Calculated properties

Crystal	Case	Method	Remark	Result
amorphous InGaZnO4	Ga atom (bonded to 5 O; to 4 O without the defect; 3.90 Å from the defect) at interstitial H (charge -1; as H on metal; nearest metals Ga at 1.7 Å, Zn at 1.8 Å, Ga at 2.9 Å, Zn at 2.9 Å and Ga at 3.2 Å)	r2SCAN meta-GGA	such values missed their lab check; a learned potential made the glass; usually not the lowest form at this charge	quadrupole coupling C_Q of ⁷¹Ga 26.6 MHz; field-gradient asymmetry η 0.41
a-InGaZnO (In:Ga:Zn = 1:3:2)	Ga atom (neighbours O at 1.80, 1.84, 1.86 and 1.87 Å; nearest metal Zn at 2.92 Å; 2.35 Å from the defect) at interstitial H (charge +1; as a hydroxyl; nearest metals Ga at 2.3 Å, Zn at 2.7 Å, In at 2.7 Å, Ga at 2.9 Å and In at 2.9 Å)	LAK on r2SCAN geometries	such values missed their lab check; a learned potential made the glass	quadrupole coupling C_Q of ⁷¹Ga -17.0 MHz; field-gradient asymmetry η 0.33
a-InGaZnO (In:Ga:Zn = 2:1:1)	Ga atom (bonded to 4 O; 3.32 Å from the defect) at interstitial H (charge -1; as H on metal; nearest metals In at 1.9 Å, In at 2.0 Å, Ga at 3.2 Å, Ga at 3.3 Å and In at 3.3 Å)	r2SCAN meta-GGA	such values missed their lab check; a learned potential made the glass; usually not the lowest form at this charge	quadrupole coupling C_Q of ⁷¹Ga -8.1 MHz; field-gradient asymmetry η 0.58
a-Ga-Zn-O (cation ratio Ga:Zn = 2:1)	Ga atom (bonded to 4 O; to 5 O without the defect; 3.11 Å from the defect) at an O vacancy holding one H (charge -1; as H on metal; the missing O was bonded to 3 Ga; nearest metals Ga at 1.8 Å, Ga at 2.4 Å, Ga at 2.5 Å, Ga at 2.6 Å and Zn at 3.0 Å)	LAK on r2SCAN geometries	such values missed their lab check; a learned potential made the glass; metals trap two of the electrons, and in HSE06 such forms are almost never as stable as charge +1	quadrupole coupling C_Q of ⁷¹Ga 15.1 MHz
amorphous Ga2O3	Ga atom (bonded to 6 O at 1.89 to 2.14 Å), defect-free, melt-quenched sample 4	r2SCAN with semicore states	such values missed their lab check; a learned potential made the glass	quadrupole coupling C_Q of ⁷¹Ga -18.4 MHz
a-Ga-Zn-O (cation ratio Ga:Zn = 5:1)	Ga atom (bonded to 5 O at 1.88 to 2.01 Å) (the lower in coupling of 2 such), defect-free, melt-quenched sample 1	HSE06 on r2SCAN geometries	such values missed their lab check; a learned potential made the glass	quadrupole coupling C_Q of ⁷¹Ga -17.1 MHz
amorphous In-Ga-Zn oxide (In:Ga:Zn = 2:1:2)	Ga atom (bonded to 4 O; 3.91 Å from the defect) at interstitial H (charge -1; as H on metal; nearest metals Zn at 1.6 Å, In at 2.0 Å, Zn at 2.8 Å, Zn at 3.5 Å and Zn at 3.6 Å)	r2SCAN meta-GGA	such values missed their lab check; a learned potential made the glass; usually not the lowest form at this charge	quadrupole coupling C_Q of ⁷¹Ga 23.2 MHz; field-gradient asymmetry η 0.12
a-InGaZnO (In:Ga:Zn = 1:4:1)	Ga atom (bonded to 4 O at 1.85 to 1.95 Å), defect-free, melt-quenched sample 2	LAK on r2SCAN geometries	such values missed their lab check; a learned potential made the glass	quadrupole coupling C_Q of ⁷¹Ga 19.8 MHz
a-InGaZnO (In:Ga:Zn = 4:1:1)	Ga atom (bonded to 4 O at 1.81 to 1.88 Å) (the lower in coupling of 2 such), defect-free, melt-quenched sample 2	r2SCAN with semicore states	such values missed their lab check; a learned potential made the glass	quadrupole coupling C_Q of ⁷¹Ga 15.6 MHz